DFT results

With DFT (r2SCAN), we obtain for Cu2MgGeO4 (space group C2/m, #12) (temperature: 300) a maximum directional lattice thermal conductivity at room temperature from the Boltzmann transport equation with r2SCAN of 37.91 W/(m·K), an isotope-pure κph at room temperature, averaged over directions (BTE, r2SCAN) of 25.67 W/(m·K), a four-phonon scattering fraction for heat-carrying modes at room temperature from the Boltzmann transport equation with r2SCAN of 12.3 %, a thermal-conductivity-weighted median phonon mean free path at room temperature from r2SCAN BTE calculations of 92.6 nm, a κ_lat along the a axis at room temperature from the phonon Boltzmann equation in r2SCAN of 37.22 W/(m·K) and a r2SCAN lattice thermal conductivity κL in the b direction at room temperature from the phonon Boltzmann equation of 20.83 W/(m·K). Calculations on CuCdAuSiTe4 (space group I-4, #82) (temperature: 300) with r2SCAN+rVV10 yield a maximum directional lattice thermal conductivity at room temperature from the Boltzmann transport equation with r2SCAN of 0.54 W/(m·K), an isotope-pure κph at room temperature, averaged over directions (BTE, r2SCAN) of 0.49 W/(m·K), a four-phonon scattering fraction for heat-carrying modes at room temperature from the Boltzmann transport equation with r2SCAN of 30.0 %, a thermal-conductivity-weighted median phonon mean free path at room temperature from r2SCAN BTE calculations of 4.6 nm, a κ_lat along the a axis at room temperature from the phonon Boltzmann equation in r2SCAN of 0.54 W/(m·K) and a r2SCAN lattice thermal conductivity κL in the b direction at room temperature from the phonon Boltzmann equation of 0.54 W/(m·K).